{"formula": "clean ruthenium (0001) surface", "case": "reaction Ru(tmm)(CO)3 → C7H5O3Ru* + H* (by C-H scission; Ru(tmm)(CO)3 = tricarbonyl(trimethylenemethane)ruthenium) at a full inhibitor layer of trimethylamine (bound by NMe3 → C3H8N* + ½ H2; 3.2 per nm²), less one molecule per cell,, 1.57 nm² surface unit cell", "xc": "optB88-vdW//r2SCAN+rVV10", "remark": "not checked against measurements; other bonds change too; the top may be a constrained point on the way into the layer", "transition-state energy (relative to the separated reactants) [eV]": -0.54, "shift of the transition-state energy by the inhibitor (inhibited less uninhibited surface, each at its best site) [eV]": 2.19}